{"compound": "Zn4SSe2Te", "space_group": "Cm", "method": "evGW@r²SCAN", "calculated energy band gap [eV]": 2.61}
{"compound": "MgCdSTe", "space_group": "R3m", "system": "+2% biaxial strain in the (0001) plane", "method": "LDA (VWN)", "calculated energy band gap [eV]": 0.71}
{"compound": "SiGeC2", "space_group": "Ama2", "method": "rev-vdW-DF2", "calculated energy band gap [eV]": 0.00}
{"compound": "Hg3S2Se", "space_group": "Imm2", "system": "on the lattice of Cd3S2Se", "method": "PBEsol", "calculated energy band gap [eV]": 0.00}